formula & space group & system & theory & theoretical E_gap [eV] \\
\hline
AlSc3Y2N6(010) surface & C2/m & 4.9 Å film & rVV10 & 0.00 \\
Al5Sb2As3 & Cm & - & DFT (PBEsol) & 0.88 \\